With DFT (r2SCAN), we obtain for Al6PAs4Sb (space group Pmm2) (on the lattice of Ga6PAs4Sb) a calculated Eg (direct) of 1.331 eV.
With DFT (r2SCAN), we obtain for half-Heusler HfRhAs a me* of 0.22 m_0.
Calculations on SrCd2Ag3 (space group #191) with WC (remark: doubtful: it includes the strain energy of another functional's geometry) yield a formation energy of -0.23 eV per atom.
With rMS-RPBEl, we obtain for Sc3Te (space group Cmcm) (on the lattice of Sc3Se) a density of states within about 0.2 eV of the Fermi energy of 0.996 states/eV per atom.